Calculated properties

When Ni on Zr's site in monoclinic ZrO2 (P21/c) (charge 0, spin 1, about C1 symmetry, nucleus: O with 1 Ni at 2.18 Å and 2 Zr at 2.25 to 2.28 Å, 2.18 Å from the atom with the most spin) is calculated with r2SCAN on HSE06 geometries (remark: a lower, rearranged state exists; in a test radical the isotropic part was over 25% off the all-electron value), the isotropic hyperfine parameter a for ¹⁷O is -74.0 MHz and the uniaxial hyperfine constant b of the oxygen-17 nucleus (A∥ = a + 2b) is -59.1 MHz. When Sn on Hf's site next to interstitial N in monoclinic HfO2 (P21/c) (charge 0, spin 1/2, about C1 symmetry, nucleus: O with 4 Hf at 2.13 to 2.28 Å, 3.59 Å from the atom with the most spin) is calculated with PBEsol on HSE06 geometries, the isotropic hyperfine parameter a for ¹⁷O is -4.67 MHz, the uniaxial hyperfine constant b of the oxygen-17 nucleus (A∥ = a + 2b) is -1.74 MHz, the e²qQ/h for ¹⁷O is -1.05 MHz and the net unpaired spin inside the atomic Voronoi polyhedron is 0.010 electrons.